Calculated properties

[r²SCAN with semicore states] amorphous Ga-Zn oxide (Ga:Zn = 2:1), O atom (bonded to 1 Ga and 3 Zn at 1.90 to 2.03 Å), defect-free, quenched sample 6 (remark: such values missed their lab check; a learned potential made the glass): oxygen-17 quadrupolar coupling C_Q = -3.23 MHz
[LAK on r²SCAN geometries] a-In–Ga–Zn–O with cation ratio In:Ga:Zn = 1:2:1, O atom (bonded to 2 In, 1 Ga and 1 Zn; 2.76 Å from the defect) at an O vacancy holding two H (charge 0; as two H on metals; the missing O was bonded to 1 In, 1 Ga and 1 Zn; nearest metals Zn at 1.8 Å, Ga at 2.1 Å, In at 2.6 Å, Ga at 3.1 Å and Ga at 3.2 Å) (remark: such values missed their lab check; a learned potential made the glass): oxygen-17 quadrupolar coupling C_Q = 4.24 MHz
[LAK on r²SCAN geometries] a-In-Zn-O (cation ratio In:Zn = 1:5), O atom (bonded to 2 In and 2 Zn at 2.00 to 2.21 Å), pristine structure from quench run 5 (remark: such values missed their lab check; a learned potential made the glass): oxygen-17 quadrupolar coupling C_Q = 2.08 MHz
[LAK on r²SCAN geometries] a-In–Ga–Zn–O with cation ratio In:Ga:Zn = 3:2:1, O atom (bonded to 1 In and 2 Ga at 1.81 to 2.34 Å), pristine structure from quench run 8 (remark: such values missed their lab check; a learned potential made the glass): oxygen-17 quadrupolar coupling C_Q = 4.91 MHz
[DFT (r2SCAN)] amorphous InGaZnO4, O atom (bonded to 2 In and 1 Ga; 3.30 Å from the defect) at an O vacancy with one H 4.1 Å away (charge -1; as H on metal; the missing O was bonded to 2 Ga and 1 Zn; the metals nearest to the vacant site are In at 2.0 Å, In at 2.1 Å, In at 2.4 Å, Ga at 2.8 Å and Ga at 3.5 Å) (remark: such values missed their lab check; a learned potential made the glass; it may ionize in a larger cell; metals trap two of the electrons, and in HSE06 such forms are almost never as stable as charge +1): oxygen-17 quadrupolar coupling C_Q = 5.30 MHz, ηQ = 0.37
[LAK on r²SCAN geometries] a-In–Ga–Zn–O with cation ratio In:Ga:Zn = 1:4:1, O atom (bonded to 3 Ga; 3.99 Å from the defect) at an O vacancy (charge +2; the missing O was bonded to 3 Ga; nearest metals Ga at 1.6 Å, Ga at 2.3 Å, Ga at 3.0 Å, Ga at 3.2 Å and Ga at 3.3 Å) (remark: such values missed their lab check; a learned potential made the glass; includes a lasting rearrangement of the glass): oxygen-17 quadrupolar coupling C_Q = -2.75 MHz
[HSE06 on r²SCAN geometries] a-In-Ga-O (cation ratio In:Ga = 1:5), O atom (bonded to 1 In and 2 Ga; 3.39 Å from the defect) at an O vacancy holding one H (charge +1; as H on metal; the missing O was bonded to 4 Ga; nearest metals Ga at 1.9 Å, Ga at 2.1 Å, Ga at 2.5 Å, Ga at 2.7 Å and Ga at 3.0 Å) (remark: such values missed their lab check; a learned potential made the glass; the structure isn't a minimum in HSE06; includes a lasting rearrangement of the glass): oxygen-17 quadrupolar coupling C_Q = 5.82 MHz
[LAK on r²SCAN geometries] a-Ga-Zn-O (cation ratio Ga:Zn = 1:2), O atom (bonded to 3 Zn; 3.89 Å from the defect) at interstitial H (charge -1; as H on metal; nearest metals Zn at 1.6 Å, Zn at 1.7 Å, Zn at 2.9 Å, Zn at 3.1 Å and Ga at 3.2 Å) (remark: such values missed their lab check; a learned potential made the glass; usually not the lowest form at this charge): oxygen-17 quadrupolar coupling C_Q = 4.34 MHz
[LAK on r²SCAN geometries] amorphous In-Ga-Zn oxide (In:Ga:Zn = 3:1:1), O atom (bonded to 2 In and 1 Zn at 1.88 to 2.08 Å), defect-free, quenched sample 5 (remark: such values missed their lab check; a learned potential made the glass): oxygen-17 quadrupolar coupling C_Q = 4.95 MHz
[LAK on r²SCAN geometries] amorphous In-Zn oxide (In:Zn = 1:1), O atom (bonded to 2 In and 2 Zn; 2.79 Å from the defect) at an O vacancy holding one H (charge -1; as H on metal; the missing O was bonded to 1 In and 2 Zn; nearest metals Zn at 1.8 Å, In at 2.4 Å, Zn at 2.4 Å, In at 3.4 Å and Zn at 3.7 Å) (remark: such values missed their lab check; a learned potential made the glass; it may ionize in a larger cell; metals trap two of the electrons, and in HSE06 such forms are almost never as stable as charge +1): oxygen-17 quadrupolar coupling C_Q = -3.42 MHz
[LAK on r²SCAN geometries] amorphous In-Ga oxide (In:Ga = 1:1), O atom (neighbours Ga at 1.98 Å (which has 5 O), In at 2.15 Å (6 O), In at 2.17 Å (6 O), In at 2.25 Å (5 O); 2.03 Å from the defect) at an O vacancy holding one H (charge +1; as H on metal; the missing O was bonded to 2 In and 2 Ga; nearest metals Ga at 1.6 Å, In at 2.2 Å, In at 2.3 Å, Ga at 2.6 Å and Ga at 3.6 Å) (remark: such values missed their lab check; a learned potential made the glass): oxygen-17 quadrupolar coupling C_Q = 2.59 MHz, ηQ = 0.72
[LAK on r²SCAN geometries] a-In-Ga-O (cation ratio In:Ga = 2:1), O atom (bonded to 2 In and 1 Ga; 3.80 Å from the defect) at interstitial H (charge -1; as a hydroxyl; nearest metals Ga at 2.5 Å, In at 2.6 Å, In at 2.7 Å, Ga at 2.8 Å and In at 3.5 Å) (remark: such values missed their lab check; a learned potential made the glass; it may ionize in a larger cell; metals trap two of the electrons, and in HSE06 such forms are almost never as stable as charge +1; the sign means little, as η is near 1): oxygen-17 quadrupolar coupling C_Q = -4.43 MHz
[DFT (r2SCAN)] a-Ga-Zn-O (cation ratio Ga:Zn = 5:1), O atom (bonded to 3 Ga; 2.82 Å from the defect) at an O vacancy (charge 0; the missing O was bonded to 3 Ga; nearest metals Ga at 1.5 Å, Ga at 1.7 Å, Ga at 2.4 Å, Ga at 3.1 Å and Ga at 3.4 Å) (remark: such values missed their lab check; a learned potential made the glass): oxygen-17 quadrupolar coupling C_Q = 3.46 MHz, ηQ = 0.63
[r²SCAN with semicore states] a-In-Zn-O (cation ratio In:Zn = 2:1), O atom (bonded to 3 In and 1 Zn at 1.97 to 2.33 Å), pristine structure from quench run 7 (remark: such values missed their lab check; a learned potential made the glass): oxygen-17 quadrupolar coupling C_Q = 1.01 MHz
[LAK on r²SCAN geometries] amorphous In-Zn oxide (In:Zn = 1:2), O atom (bonded to 1 In and 3 Zn; to 4 Zn without the defect; 2.11 Å from the defect) at an O vacancy (charge +2; the missing O was bonded to 1 In and 3 Zn; nearest metals Zn at 1.6 Å, Zn at 2.2 Å, Zn at 2.2 Å, In at 3.2 Å and In at 3.3 Å) (remark: such values missed their lab check; a learned potential made the glass; includes a lasting rearrangement of the glass): oxygen-17 quadrupolar coupling C_Q = 1.92 MHz
[LAK on r²SCAN geometries] amorphous In-Ga oxide (In:Ga = 1:2), O atom (bonded to 1 In and 2 Ga; 3.89 Å from the defect) at interstitial H (charge -1; as a hydroxyl; nearest metals Ga at 2.5 Å, Ga at 2.6 Å, In at 2.8 Å, In at 3.0 Å and In at 3.1 Å) (remark: such values missed their lab check; a learned potential made the glass; metals trap two of the electrons, and in HSE06 such forms are almost never as stable as charge +1; includes a lasting rearrangement of the glass): oxygen-17 quadrupolar coupling C_Q = 4.23 MHz
[r²SCAN with semicore states] a-In–Ga–Zn–O with cation ratio In:Ga:Zn = 2:1:3, O atom (bonded to 3 In and 1 Ga at 1.94 to 2.52 Å), pristine structure from quench run 5 (remark: such values missed their lab check; a learned potential made the glass): oxygen-17 quadrupolar coupling C_Q = 3.21 MHz
[LAK on r²SCAN geometries] a-In–Ga–Zn–O with cation ratio In:Ga:Zn = 2:3:1, O atom (bonded to 1 Ga and 2 Zn; 3.83 Å from the defect) at an O vacancy (charge +2; the missing O was bonded to 1 In and 2 Ga; nearest metals In at 1.9 Å, Ga at 2.5 Å, Ga at 2.6 Å, Ga at 3.0 Å and Ga at 3.3 Å) (remark: such values missed their lab check; a learned potential made the glass): oxygen-17 quadrupolar coupling C_Q = 4.35 MHz
[HSE06 on r²SCAN geometries] amorphous Ga2O3, O atom (bonded to 3 Ga; 2.76 Å from the defect) at interstitial H (charge +1; as a hydroxyl; nearest metals Ga at 2.4 Å, Ga at 2.4 Å, Ga at 2.5 Å, Ga at 2.5 Å and Ga at 2.6 Å) (remark: such values missed their lab check; a learned potential made the glass): oxygen-17 quadrupolar coupling C_Q = 4.66 MHz
[LAK on r²SCAN geometries] a-In–Ga–Zn–O with cation ratio In:Ga:Zn = 4:1:1, O atom (bonded to 3 In and 1 Ga at 1.93 to 2.26 Å), pristine structure from quench run 5 (remark: such values missed their lab check; a learned potential made the glass): oxygen-17 quadrupolar coupling C_Q = -2.23 MHz
[LAK on r²SCAN geometries] a-In–Ga–Zn–O with cation ratio In:Ga:Zn = 2:1:1, O atom (neighbours In at 2.07 Å (which has 4 O), In at 2.16 Å (5 O), In at 2.20 Å (5 O), In at 2.30 Å (4 O); 2.46 Å from the defect) at an O vacancy holding two H (charge 0; as two H on metals; the missing O was bonded to 3 In; nearest metals In at 1.9 Å, In at 2.1 Å, In at 2.3 Å, In at 3.1 Å and Ga at 3.4 Å) (remark: such values missed their lab check; a learned potential made the glass): oxygen-17 quadrupolar coupling C_Q = -1.51 MHz, ηQ = 0.86
[HSE06 on r²SCAN geometries] a-In–Ga–Zn–O with cation ratio In:Ga:Zn = 1:3:6, O atom (bonded to 1 Ga and 3 Zn; 3.63 Å from the defect) at an O vacancy (charge 0; the missing O was bonded to 1 Ga and 3 Zn; nearest metals Zn at 1.5 Å, Ga at 2.2 Å, Zn at 2.4 Å, Zn at 2.6 Å and Ga at 3.1 Å) (remark: such values missed their lab check; a learned potential made the glass; it may ionize in a larger cell): oxygen-17 quadrupolar coupling C_Q = 2.39 MHz
[DFT (r2SCAN)] a-In–Ga–Zn–O with cation ratio In:Ga:Zn = 10:1:1, O atom (bonded to 2 In, 1 Ga and 1 Zn; 3.26 Å from the defect) at an O vacancy holding two H (charge +2; as one H on metal and a hydroxyl; the missing O was bonded to 3 In and 1 Ga; nearest metals Ga at 1.8 Å, In at 2.2 Å, In at 2.5 Å, In at 2.8 Å and In at 3.6 Å) (remark: such values missed their lab check; a learned potential made the glass; includes a lasting rearrangement of the glass): oxygen-17 quadrupolar coupling C_Q = 2.59 MHz, ηQ = 0.74
[LAK on r²SCAN geometries] a-In–Ga–Zn–O with cation ratio In:Ga:Zn = 1:1:4, O atom (bonded to 1 In, 1 Ga and 2 Zn; 3.24 Å from the defect) at an O vacancy (charge +2; the missing O was bonded to 1 In and 3 Zn; nearest metals Zn at 1.8 Å, Zn at 2.0 Å, Zn at 2.2 Å, In at 2.4 Å and Ga at 3.5 Å) (remark: such values missed their lab check; a learned potential made the glass): oxygen-17 quadrupolar coupling C_Q = 2.33 MHz